Crystal	System	Functional	Remark	Result
hydroxylated (0001) surface of hexagonal La₂O₃ with 10.0 OH groups per nm²	O atom (in C4H13N2OTi; bonded to H and Ti; accepting an H bond from O) of the adsorbed product of the step O-Ti(NMe2)3* + H2O → O-Ti(NMe2)2(OH)* + HNMe2 (earlier: Ti(NMe2)4 binds at O-H and loses NMe2 as HNMe2), coverage 0.83 per nm²	HSE06 ΔSCF on r²SCAN+rVV10 geometries	its lab check passed, but had no case like this; one of several forms of this termination; the surface is metastable, as it has a lower form; the product may have lower forms; a little less sure, as it converged slowly	core-level O 1s binding energy (from the vacuum level of the adsorbate-free surface, calibrated to one measured line) 534.89 eV
α-cristobalite SiO2(101) with 4.9 single silanols per nm²	surface O atom (bonded to Si, and to In of the adsorbate; 0.4 Å below the adsorbate-free surface's top heavy atom) beside the adsorbed product of the step O-InCl2* + Sb(SiMe3)3 → O-InCl(Sb(SiMe3)2)* + SiMe3Cl (earlier: InCl3 monomer binds at O-H and loses Cl as HCl), coverage 0.61 per nm²	HSE06 ΔSCF on r²SCAN+rVV10 geometries	its lab check passed, but had no case like this; the product may have lower forms; less sure, as electrons probably drifted into a level that the hole pulls down	core-level O 1s binding energy (from the vacuum level of the adsorbate-free surface, calibrated to one measured line) 536.00 eV; core-level O 1s binding-energy shift (relative to the substrate's own line) -1.96 eV